Calculated properties

CaGaNO (Pca2_1, #29) was studied in PBEsol, where its formation energy equals -1.7 eV per atom. Within LDA, MgCdSe2 (I-42d) is found to have a calculated band gap of 1.3 eV. Within r2SCAN+rVV10, Au5Pd (P4/mmm, #123) is found to have a calculated band gap of 0.0 eV. Fe2PdPtTe8 (C2/m) was studied in PBEsol+SOC, where its net magnetic moment equals 0.1 μB per atom.